Calculated properties

* Si$_3$N$_4$ [P31c], α-Si3N4-type structure, in shear on (11-20) along [0001], other stresses relaxed: RPBE (remark: the indices depend on the axes' setting, which may be turned 180° about c from the usual one) τ$_{true}$(γ = 1.4%) 1.73 GPa, τ$_{true}$(γ = 3.5%) 4.33 GPa, τ$_{true}$(γ = 7%) 8.64 GPa, τ$_{true}$(γ = 10.5%) 12.9 GPa, τ$_{true}$(γ = 14%) 16.9 GPa, τ$_{true}$(γ = 17.5%) 20.7 GPa